DFT results

Al-substituted Ge (Fd-3m, dopant site fraction 3.12%, dopant density 1.4×10²¹ cm⁻³), periodic array of neutral dopants, at the undoped r2SCAN lattice, no spin-orbit coupling, conduction band edge taken at L
functional: TASK on r²SCAN geometries
remark: not checked against measurements
band velocity relative to the undoped band's (corrected for the array's band folding, at the Fermi surface): 0.98
spectral weight kept by the unfolded band (at the Fermi surface): 92 %
share of the band on Al (at the Fermi surface): 3.0 %
share of the band on the replaced atom before doping (at the Fermi surface): 3.1 %

amorphous Si3N4 with 4.3 NH2 and 4.3 NH per nm², reaction Ru(dmbd)(CO)3 → RuC9H10O3(NH2)* (in which the surface's Si-N bond parts, with what it took from the surface in brackets; Ru(dmbd)(CO)3 = tricarbonyl(2,3-dimethylbutadiene)ruthenium) at a full inhibitor layer of acetylacetone (enol) (bound by Hacac + NH2* → C5H7O2* + NH3; 3.4 per nm²), less one molecule per cell,, 1.16 nm² cell, gas at 10 Pa
functional: transition-state theory on rev-vdW-DF2//r²SCAN+rVV10
remark: not checked against measurements; its edge-sharing tetrahedra may be unusually reactive; one patch of a glass that a learned potential made; the slab has a lower form; with estimated vibrations
log10 of the rate constant of the reaction from the adsorbed state in s⁻¹ (250 °C): -5.7